First-principles data

Task: estimate the transition-state theory with Eckart tunneling on ωB97M-V//ωB97X-D3(BJ) result for the gas-phase abstraction Ru(chd)(CO)3 + O → Ru(cyclo[CH2CHCHCHCHCH])(CO)3 + OH (chd: 1,3-cyclohexadiene) (remark: not checked against measurements; in ωB97M-V at 300 °C it's limited by collisions, so only an upper bound; a far lower saddle may exist; overstated, as the saddle lies below the reactants; the pair may be trapped as a complex; a second search found a slower path, over a saddle).
Answer: log10 of the high-pressure-limit rate constant (cm³ molecule⁻¹ s⁻¹) at 100 °C -9.2, log10 of the high-pressure-limit rate constant (cm³ molecule⁻¹ s⁻¹) at 200 °C -9.2, log10 of the high-pressure-limit rate constant (cm³ molecule⁻¹ s⁻¹) at 300 °C -9.2 and log10 of the high-pressure-limit rate constant (cm³ molecule⁻¹ s⁻¹) at 400 °C -9.1

Task: estimate the transition-state theory with Eckart tunneling on CCSD(T)//ωB97X-D3(BJ) result for the gas-phase reaction of MoI4 with CH4 giving the oxidative-addition product MoH(CH3)I4 (remark: the same calculation in ωB97M-V missed its lab check on rates; needs a change of spin, so may be far slower; may be far slower at low pressure; a path in another spin may be far faster; its basis overbinds saddles with such heavy atoms, so the barrier is probably too low).
Answer: log10 k (k in cm³ molecule⁻¹ s⁻¹, 100 °C, singlet path, high-pressure limit) -39.0, log10 k (k in cm³ molecule⁻¹ s⁻¹, 200 °C, singlet path, high-pressure limit) -33.4, log10 k (k in cm³ molecule⁻¹ s⁻¹, 300 °C, singlet path, high-pressure limit) -29.7 and log10 k (k in cm³ molecule⁻¹ s⁻¹, 400 °C, singlet path, high-pressure limit) -27.1

Task: estimate the transition-state theory with Eckart tunneling on r²SCAN-D4//ωB97X-D3(BJ) result for the gas-phase reaction CoCp(CO)2 + Si(OH)(OSiH3)3 → Co(OH)(CO)2 + Si(OSiH3)3(cyclo[CHCHCHCHCH]) (second reactant: a molecular model of a lone silanol; surface modeled: silica) (remark: not checked against measurements; another of the model's groups binds in the highest saddle, which may lie too low; needs a change of spin, so may be far slower; another path, which needs no crossing of spins, may set the rate).
Answer: log10 of the high-pressure-limit rate constant (cm³ molecule⁻¹ s⁻¹) for the triplet pathway at 100 °C -45.6, log10 of the high-pressure-limit rate constant (cm³ molecule⁻¹ s⁻¹) for the triplet pathway at 200 °C -39.1, log10 of the high-pressure-limit rate constant (cm³ molecule⁻¹ s⁻¹) for the triplet pathway at 300 °C -35.2 and log10 of the high-pressure-limit rate constant (cm³ molecule⁻¹ s⁻¹) for the triplet pathway at 400 °C -32.4

Task: estimate the transition-state theory with Eckart tunneling on PBE0-D3(BJ)//ωB97X-D3(BJ) result for the gas-phase protolysis VOCl3 + N2H4 → VO(NH2NH)Cl2 + HCl (remark: the same calculation in ωB97M-V missed its lab check on rates; overstated, as the saddle lies below the reactants).
Answer: log10 of the high-pressure-limit rate constant (cm³ molecule⁻¹ s⁻¹) at 100 °C -12.3, log10 of the high-pressure-limit rate constant (cm³ molecule⁻¹ s⁻¹) at 200 °C -13.0, log10 of the high-pressure-limit rate constant (cm³ molecule⁻¹ s⁻¹) at 300 °C -13.4 and log10 of the high-pressure-limit rate constant (cm³ molecule⁻¹ s⁻¹) at 400 °C -13.6

Q: What does transition-state theory with Eckart tunneling on r²SCAN-D4//ωB97X-D3(BJ) (ωB97X-V for some structures) give for the gas-phase ligand-exchange reaction WF6 + In(CH3)3 → W(CH3)F5 + In(CH3)2F (remark: not checked against measurements)?
A: The log10 of the high-pressure-limit rate constant (cm³ molecule⁻¹ s⁻¹) at 100 °C is -21.5, the log10 of the high-pressure-limit rate constant (cm³ molecule⁻¹ s⁻¹) at 200 °C is -20.2, the log10 of the high-pressure-limit rate constant (cm³ molecule⁻¹ s⁻¹) at 300 °C is -19.3 and the log10 of the high-pressure-limit rate constant (cm³ molecule⁻¹ s⁻¹) at 400 °C is -18.7.

Q: What does transition-state theory with Eckart tunneling on PW6B95-D3(BJ)//ωB97X-D3(BJ) give for the gas-phase OA reaction Rh(C2H4)2(acac) + SiH2Cl2 → Rh(SiH2Cl)(C2H4)2(acac)Cl (acac: acetylacetonate) (remark: the same calculation in ωB97M-V missed its lab check on rates; part of the path wasn't followed, so the barrier may be higher; may be far slower at low pressure)?
A: The log10 of the high-pressure-limit rate constant (cm³ molecule⁻¹ s⁻¹) at 100 °C is -24.9, the log10 of the high-pressure-limit rate constant (cm³ molecule⁻¹ s⁻¹) at 200 °C is -22.9, the log10 of the high-pressure-limit rate constant (cm³ molecule⁻¹ s⁻¹) at 300 °C is -21.6 and the log10 of the high-pressure-limit rate constant (cm³ molecule⁻¹ s⁻¹) at 400 °C is -20.6.

Task: estimate the transition-state theory with Eckart tunneling on r²SCAN-D4//ωB97X-D3(BJ) result for the gas-phase ligand exchange between Hf(N(CH3)2)4 and SiH2I2 giving Hf(N(CH3)2)3I and SiH2IN(CH3)2 (remark: not checked against measurements; overstated, as the saddle lies below the reactants).
Answer: log10 of the high-pressure-limit rate constant (cm³ molecule⁻¹ s⁻¹) at 100 °C -15.4, log10 of the high-pressure-limit rate constant (cm³ molecule⁻¹ s⁻¹) at 200 °C -15.8, log10 of the high-pressure-limit rate constant (cm³ molecule⁻¹ s⁻¹) at 300 °C -16.0 and log10 of the high-pressure-limit rate constant (cm³ molecule⁻¹ s⁻¹) at 400 °C -16.2

Q: What does transition-state theory with Eckart tunneling on PW6B95-D3(BJ)//ωB97X-D3(BJ) give for the gas-phase reaction of RhCl(CO)2 with H2S giving the oxidative-addition product RhH(SH)Cl(CO)2 (remark: the same calculation in ωB97M-V missed its lab check on rates; overstated, as the saddle lies below the reactants; may be far slower at low pressure)?
A: The log10 of the high-pressure-limit rate constant (cm³ molecule⁻¹ s⁻¹) at 100 °C is -10.7, the log10 of the high-pressure-limit rate constant (cm³ molecule⁻¹ s⁻¹) at 200 °C is -11.3, the log10 of the high-pressure-limit rate constant (cm³ molecule⁻¹ s⁻¹) at 300 °C is -11.7 and the log10 of the high-pressure-limit rate constant (cm³ molecule⁻¹ s⁻¹) at 400 °C is -12.0.

Q: What does transition-state theory with Eckart tunneling on r²SCAN-D4//ωB97X-D3(BJ) give for the gas-phase ligand-exchange reaction TaH(CH3)2Cl2 + AlH3 → TaH2(CH3)Cl2 + AlH2(CH3) (remark: not checked against measurements; overstated, as the saddle lies below the reactants)?
A: The log10 of the high-pressure-limit rate constant (cm³ molecule⁻¹ s⁻¹) at 100 °C is -9.6, the log10 of the high-pressure-limit rate constant (cm³ molecule⁻¹ s⁻¹) at 200 °C is -10.2, the log10 of the high-pressure-limit rate constant (cm³ molecule⁻¹ s⁻¹) at 300 °C is -10.8 and the log10 of the high-pressure-limit rate constant (cm³ molecule⁻¹ s⁻¹) at 400 °C is -11.2.

Q: What does transition-state theory with Eckart tunneling on PBE0-D3(BJ)//ωB97X-D3(BJ) give for Co(CH2CHCH2)(CO)3 + H2O2 → Co(OOH)(CO)3 + CH3CHCH2 (gas-phase protonolysis) (remark: the same calculation in ωB97M-V missed its lab check on rates; needs a change of spin, so may be far slower; another path, which needs no crossing of spins, may set the rate)?
A: The log10 of the high-pressure-limit rate constant (cm³ molecule⁻¹ s⁻¹) for the triplet pathway at 100 °C is -25.5, the log10 of the high-pressure-limit rate constant (cm³ molecule⁻¹ s⁻¹) for the triplet pathway at 200 °C is -22.8, the log10 of the high-pressure-limit rate constant (cm³ molecule⁻¹ s⁻¹) for the triplet pathway at 300 °C is -20.9 and the log10 of the high-pressure-limit rate constant (cm³ molecule⁻¹ s⁻¹) for the triplet pathway at 400 °C is -19.6.

Task: estimate the transition-state theory with Eckart tunneling on ωB97M-V//ωB97X-D3(BJ) result for the gas-phase protolysis MoH2(EtCp)2 + N2H4 → MoH2(NH2NH)(EtCp) + EtCpH (EtCpH: 1-ethylcyclopentadiene) (remark: this method missed its lab check on rates).
Answer: log10 of the high-pressure-limit rate constant (cm³ molecule⁻¹ s⁻¹) at 100 °C -37.7, log10 of the high-pressure-limit rate constant (cm³ molecule⁻¹ s⁻¹) at 200 °C -33.0, log10 of the high-pressure-limit rate constant (cm³ molecule⁻¹ s⁻¹) at 300 °C -29.8 and log10 of the high-pressure-limit rate constant (cm³ molecule⁻¹ s⁻¹) at 400 °C -27.6

Task: estimate the transition-state theory with Eckart tunneling on r²SCAN-D4//ωB97X-D3(BJ) result for the homogeneous gas reaction SnCl4 + GeH3 → SnCl3 + GeH3Cl (abstraction route).
Answer: log10 of the high-pressure-limit rate constant (cm³ molecule⁻¹ s⁻¹) at 100 °C -10.8, log10 of the high-pressure-limit rate constant (cm³ molecule⁻¹ s⁻¹) at 200 °C -11.1, log10 of the high-pressure-limit rate constant (cm³ molecule⁻¹ s⁻¹) at 300 °C -11.2 and log10 of the high-pressure-limit rate constant (cm³ molecule⁻¹ s⁻¹) at 400 °C -11.3

Q: What does transition-state theory with Eckart tunneling on PW6B95-D3(BJ)//ωB97X-D3(BJ) give for Al(CH3)I2 + HI → AlI3 + CH4 (gas-phase protonolysis) (remark: the same calculation in ωB97M-V missed its lab check on rates)?
A: The log10 of the high-pressure-limit rate constant (cm³ molecule⁻¹ s⁻¹) at 100 °C is -16.7, the log10 of the high-pressure-limit rate constant (cm³ molecule⁻¹ s⁻¹) at 200 °C is -16.1, the log10 of the high-pressure-limit rate constant (cm³ molecule⁻¹ s⁻¹) at 300 °C is -15.7 and the log10 of the high-pressure-limit rate constant (cm³ molecule⁻¹ s⁻¹) at 400 °C is -15.5.

Task: estimate the transition-state theory with Eckart tunneling on r²SCAN-D4//ωB97X-D3(BJ) result for the gas-phase reaction Hf(CH3O)(MeCp)2(CH3) + HOSiH2OSiH2OH → Hf(OSiH2OSiH2OH)(MeCp)2(CH3) + CH3OH (path: proton relay through the neighboring OH; second reactant: a molecular model of a pair of neighbouring silanols; surface modeled: silica) (remark: not checked against measurements; the direct proton transfer may be lower; overstated, as the saddle lies below the reactants).
Answer: log10 of the high-pressure-limit rate constant (cm³ molecule⁻¹ s⁻¹) at 100 °C -17.9, log10 of the high-pressure-limit rate constant (cm³ molecule⁻¹ s⁻¹) at 200 °C -18.1, log10 of the high-pressure-limit rate constant (cm³ molecule⁻¹ s⁻¹) at 300 °C -18.2 and log10 of the high-pressure-limit rate constant (cm³ molecule⁻¹ s⁻¹) at 400 °C -18.3

Task: estimate the transition-state theory with Eckart tunneling on PW6B95-D3(BJ)//ωB97X-D3(BJ) result for the gas-phase reaction Mo(cyclo[CH2CHCHCHCHCHCH])(CO)2 + Si(OH)(CH3)(OSiH3)2 → MoH(cyclo[CH2CHCHCHCHCHCH])(OSi(CH3)(OSiH3)2)(CO)2 (second reactant: a molecular model of a silanol beside a methyl; surface modeled: a low-k organosilicate) (remark: not checked against measurements).
Answer: log10 of the high-pressure-limit rate constant (cm³ molecule⁻¹ s⁻¹) at 100 °C -17.0, log10 of the high-pressure-limit rate constant (cm³ molecule⁻¹ s⁻¹) at 200 °C -17.0, log10 of the high-pressure-limit rate constant (cm³ molecule⁻¹ s⁻¹) at 300 °C -17.0 and log10 of the high-pressure-limit rate constant (cm³ molecule⁻¹ s⁻¹) at 400 °C -16.9

Q: What does transition-state theory with Eckart tunneling on PW6B95-D3(BJ)//ωB97X-D3(BJ) give for the gas-phase ligand-exchange reaction WOCl4 + GeH4 → WH(O)Cl3 + GeH3Cl (remark: not checked against measurements; part of the path wasn't followed, so the barrier may be higher)?
A: The log10 of the high-pressure-limit rate constant (cm³ molecule⁻¹ s⁻¹) at 100 °C is -25.9, the log10 of the high-pressure-limit rate constant (cm³ molecule⁻¹ s⁻¹) at 200 °C is -23.2, the log10 of the high-pressure-limit rate constant (cm³ molecule⁻¹ s⁻¹) at 300 °C is -21.4 and the log10 of the high-pressure-limit rate constant (cm³ molecule⁻¹ s⁻¹) at 400 °C is -20.2.

Task: estimate the transition-state theory with Eckart tunneling on r²SCAN-D4//ωB97X-D3(BJ) result for the gas-phase abstraction reaction of H atoms with RuH2(PF3)4 to give RuH(PF3)4 and H2 (remark: not checked against measurements).
Answer: log10 of the high-pressure-limit rate constant (cm³ molecule⁻¹ s⁻¹) at 100 °C -9.0, log10 of the high-pressure-limit rate constant (cm³ molecule⁻¹ s⁻¹) at 200 °C -9.2, log10 of the high-pressure-limit rate constant (cm³ molecule⁻¹ s⁻¹) at 300 °C -9.3 and log10 of the high-pressure-limit rate constant (cm³ molecule⁻¹ s⁻¹) at 400 °C -9.4

Q: What does transition-state theory with Eckart tunneling on CCSD(T)//ωB97X-D3(BJ) give for the gas-phase protolysis Zr(OH)3Cl + H2O → Zr(OH)4 + HCl (remark: the same calculation in ωB97M-V missed its lab check on rates; its basis overbinds saddles with such heavy atoms, so the barrier is probably too low)?
A: The log10 of the high-pressure-limit rate constant (cm³ molecule⁻¹ s⁻¹) at 100 °C is -17.1, the log10 of the high-pressure-limit rate constant (cm³ molecule⁻¹ s⁻¹) at 200 °C is -16.3, the log10 of the high-pressure-limit rate constant (cm³ molecule⁻¹ s⁻¹) at 300 °C is -15.7 and the log10 of the high-pressure-limit rate constant (cm³ molecule⁻¹ s⁻¹) at 400 °C is -15.3.

Task: estimate the transition-state theory with Eckart tunneling on CCSD(T)//ωB97X-D3(BJ) result for MoOCl3F + HF → MoOCl2F2 + HCl (gas-phase protonolysis) (remark: the same calculation in ωB97M-V missed its lab check on rates; its basis overbinds saddles with such heavy atoms, so the barrier is probably too low).
Answer: log10 of the high-pressure-limit rate constant (cm³ molecule⁻¹ s⁻¹) at 100 °C -17.8, log10 of the high-pressure-limit rate constant (cm³ molecule⁻¹ s⁻¹) at 200 °C -16.9, log10 of the high-pressure-limit rate constant (cm³ molecule⁻¹ s⁻¹) at 300 °C -16.2 and log10 of the high-pressure-limit rate constant (cm³ molecule⁻¹ s⁻¹) at 400 °C -15.8

Task: estimate the transition-state theory with Eckart tunneling on ωB97M-V//ωB97X-D3(BJ) result for the gas-phase protolysis Ru(CH2CHCH2)2(cod) + CH3OH → Ru(CH2CHCH2)(CH3O)(cod) + CH3CHCH2 (cod: 1,5-cyclooctadiene) (remark: this method missed its lab check on rates).
Answer: log10 of the high-pressure-limit rate constant (cm³ molecule⁻¹ s⁻¹) at 100 °C -26.8, log10 of the high-pressure-limit rate constant (cm³ molecule⁻¹ s⁻¹) at 200 °C -24.2, log10 of the high-pressure-limit rate constant (cm³ molecule⁻¹ s⁻¹) at 300 °C -22.5 and log10 of the high-pressure-limit rate constant (cm³ molecule⁻¹ s⁻¹) at 400 °C -21.3

Q: What does transition-state theory with Eckart tunneling on CCSD(T)//ωB97X-D3(BJ) give for the gas-phase ligand-exchange reaction ZrCl4 + BBr3 → ZrBrCl3 + BBr2Cl (remark: not checked against measurements; its basis overbinds saddles with such heavy atoms, so the barrier is probably too low)?
A: The log10 of the high-pressure-limit rate constant (cm³ molecule⁻¹ s⁻¹) at 100 °C is -15.9, the log10 of the high-pressure-limit rate constant (cm³ molecule⁻¹ s⁻¹) at 200 °C is -15.7, the log10 of the high-pressure-limit rate constant (cm³ molecule⁻¹ s⁻¹) at 300 °C is -15.5 and the log10 of the high-pressure-limit rate constant (cm³ molecule⁻¹ s⁻¹) at 400 °C is -15.4.

Q: What does transition-state theory with Eckart tunneling on PW6B95-D3(BJ)//ωB97X-D3(BJ) give for the gas-phase ligand exchange MoCp2Cl2 + Al(CH3)3 → Mo(CH3)Cp2Cl + Al(CH3)2Cl (remark: not checked against measurements; spin-contaminated; a far lower saddle may exist; another path may be far faster)?
A: The log10 of the high-pressure-limit rate constant (cm³ molecule⁻¹ s⁻¹) at 100 °C is -19.7, the log10 of the high-pressure-limit rate constant (cm³ molecule⁻¹ s⁻¹) at 200 °C is -18.9, the log10 of the high-pressure-limit rate constant (cm³ molecule⁻¹ s⁻¹) at 300 °C is -18.3 and the log10 of the high-pressure-limit rate constant (cm³ molecule⁻¹ s⁻¹) at 400 °C is -17.9.

Q: What does transition-state theory with Eckart tunneling on PW6B95-D3(BJ)//ωB97X-D3(BJ) give for the gas-phase protolysis Co(EtCp)2 + HCOOH → Co(EtCp)(HCOO) + EtCpH (EtCpH: 1-ethylcyclopentadiene) (remark: the same calculation in ωB97M-V missed its lab check on rates; needs a change of spin, so may be far slower; another path, which needs no crossing of spins, may set the rate)?
A: The quartet-channel log₁₀[k_HPL/(cm³ molecule⁻¹ s⁻¹)] at 100 °C is -21.8, the quartet-channel log₁₀[k_HPL/(cm³ molecule⁻¹ s⁻¹)] at 200 °C is -20.2, the quartet-channel log₁₀[k_HPL/(cm³ molecule⁻¹ s⁻¹)] at 300 °C is -19.2 and the quartet-channel log₁₀[k_HPL/(cm³ molecule⁻¹ s⁻¹)] at 400 °C is -18.4.

Task: estimate the transition-state theory with Eckart tunneling on r²SCAN-D4//ωB97X-D3(BJ) result for the gas-phase protolysis SiFI3 + HI → SiI4 + HF (remark: the same calculation in ωB97M-V missed its lab check on rates).
Answer: log10 of the high-pressure-limit rate constant (cm³ molecule⁻¹ s⁻¹) at 100 °C -38.7, log10 of the high-pressure-limit rate constant (cm³ molecule⁻¹ s⁻¹) at 200 °C -33.3, log10 of the high-pressure-limit rate constant (cm³ molecule⁻¹ s⁻¹) at 300 °C -29.8 and log10 of the high-pressure-limit rate constant (cm³ molecule⁻¹ s⁻¹) at 400 °C -27.3